MoRu2IrAl2 (I4mm, tetragonal) by optPBE-vdW (remark: doubtful) → mixing enthalpy with respect to P4/mmm MoIr3Al2 and P4/mmm MoRu3Al2 -20.90 meV/atom